First-principles data

## a-In–Ga–Zn–O with cation ratio In:Ga:Zn = 2:1:3, Zn atom (bonded to 4 O; 2.40 Å from the defect) at interstitial H (charge -1; as a hydroxyl; nearest metals Zn at 2.4 Å, Zn at 2.6 Å, In at 2.7 Å, In at 2.7 Å and Zn at 2.8 Å)
r2SCAN meta-GGA results
remark: not checked against measurements; a learned potential made the glass; it may ionize in a larger cell; metals trap two of the electrons, and in HSE06 such forms are almost never as stable as charge +1; includes a lasting rearrangement of the glass; without the cell's charged background, about 0.2 eV higher per unit of positive charge; with the core hole its sign may differ
initial-state Zn 1s core-level shift (CLS) from the mean Zn binding energy in the defect-free film: 0.08 eV
initial-state Zn 1s core-level shift (CLS) from the same atom's binding energy in the pristine structure: 0.17 eV

## Ag on Ta's site in amorphous Ta50N32O18, mean over sites
RPBE on r2SCAN geometries results
remark: not checked against measurements; a learned potential made the glass; some hops differ from the host atom's; sites were chosen for an easy hop of the host's atom
E_bind to an adjacent Ta vacancy (> 0 for attraction): 0.04 eV

## gas-phase dissociative ionization e⁻ + VCp → V⁺ + Cp + 2 e⁻
r2SCAN-D4//ωB97X-D3(BJ) results
remark: not checked against measurements
thermochemical threshold Eth(0 K): 10.39 eV

## gas-phase reaction SnH3(NMe2) → SnH4 + MeN=CH2
ωB97M-V//PBE0-D3(BJ) results
remark: not checked against measurements
ΔH‡ (298 K), one step: 262.8 kJ mol⁻¹
ΔG‡ (298 K, 1 bar), one step: 264 kJ mol⁻¹
ΔG‡ (500 K, 1 bar), one step: 264 kJ mol⁻¹
ΔG‡ (700 K, 1 bar), one step: 265 kJ mol⁻¹

## orthorhombic Ni₂Si (Pnma), Hᵢ diffusion
r2SCAN+rVV10 on rescaled r2SCAN geometries results
remark: not checked against measurements; reaching this path from the most stable site may cost more
activation energy for migration along [010] neglecting zero-point energy: 0.45 eV
migration energy Em along [010] including r2SCAN ZPE: 0.47 eV

## gaseous SbH3, name: antimony trihydride
PBE0-D3(BJ)//ωB97X-D3(BJ) results
remark: not checked against measurements
VIE: 9.82 eV
adiabatic ionization energy: 9.27 eV

## TMCS on bare Ir(111), intact molecule, surface coverage 0.98 nm^-2
r2SCAN+rVV10 results
remark: at best metastable, as a reacted form is lower in r2SCAN+rVV10
q_ads (Bader, net): 0.09 e
work function change upon adsorption: -1.33 eV

## an isolated pair of neutral Co and Pb atoms, lowest electronic state found, relative to the separate atoms
scalar-relativistic PBE0 results
remark: not checked against measurements
E_int at R = 0.35 Å: 7857.3 eV
E_int at R = 0.4 Å: 5369.9 eV
E_int at R = 0.45 Å: 3798.5 eV
E_int at R = 0.5 Å: 2744.5 eV
E_int at R = 0.6 Å: 1462.3 eV
E_int at R = 0.7 Å: 814.5 eV

## gaseous c-C4H2F4, name: 3,3,4,4-tetrafluorocyclobutene
ωB97M-V//ωB97X-D3(BJ) results
C 2p AO contribution to the excess-electron MO (optimized anion): 88 %
RMS orbital radius of the additional electron in the relaxed negative ion: 1.7 Å

## Si–O bond cleavage in Si(OH)₂F-OSi(OH)₃ (a cluster model of SiO₂) by OH⁻ in aqueous solution, associative pathway, 2 additional explicit waters, etchant concentration 1 mol/L
DLPNO-CCSD(T)/CBS//B3LYP-D4 plus ωB97M-V/SMD solvation results
remark: this method missed its lab check; the change with temperature is unreliable
log10 of the reaction rate per bond in 1/s from the Eyring equation at 80 °C with 1 M etchant: 6.5

## reactant complex of the gas-phase reaction HfCp2Cl2 + Si(OH)3(Si(OH)3) → Hf(Si(OH)3)Cp2Cl + SiCl(OH)3, singlet; second reactant: a molecular model of an oxygen vacancy, which is an Si-Si bond; surface modeled: silica
PW6B95-D3(BJ)//ωB97X-D3(BJ) results
remark: not checked against measurements
relative enthalpy at 298 K (vs. separated reactants): -47.6 kJ mol⁻¹

## dissociation of an isolated ReO₃Br molecule into ReO₂Br and O⁻ upon capture of a free electron
ωB97M-V//ωB97X-D3(BJ) results
remark: not checked against measurements
thermochemical threshold Eth(0 K): 4.23 eV

## β-Si₃N₄, N-on-Si antisite (N_Si), charge 0, spin 1/2, about C1 symmetry, nucleus: N with 2 Si at 1.64 Å, 2.31 Å from the atom with the most spin
PBEsol on HSE06 geometries results
isotropic ¹⁴N hfcc: 39.9 MHz
dipolar hyperfine coupling T of ¹⁴N (A∥ = A_iso + 2T): 8.29 MHz
¹⁴N nuclear quadrupole coupling constant: -1.42 MHz
N↑ − N↓ in the atom's Voronoi cell: 0.185 electrons

## a-InGaO (In:Ga = 1:1), O atom (bonded to 3 Ga at 1.88 to 1.98 Å), sample 2, generated by quenching, no defect introduced
LAK on r2SCAN geometries results
remark: such values missed their lab check; a learned potential made the glass
C_Q(¹⁷O): 5.20 MHz

## aqueous complexation reaction [Ru(NH₃)(H₂O)₅]2+ + NH₃ = [Ru(NH₃)₂(H₂O)₄]2+ + H₂O
r2SCAN-D4/SMD//B3LYP-D4 with 12 explicit outer waters results
remark: the same calculation in ωB97M-V/SMD missed its lab check; the method's mean absolute error on like measurements is 1.9 log units
common logarithm of the equilibrium binding constant at 25 °C: 8.4

## Si atom dissolved interstitially in amorphous Cu₅₀Ta₅₀, relaxed from the largest voids, site-averaged
PBEsol on r2SCAN geometries results
remark: not checked against measurements; a learned potential made the glass
solution energy referenced to bulk Si: -0.80 eV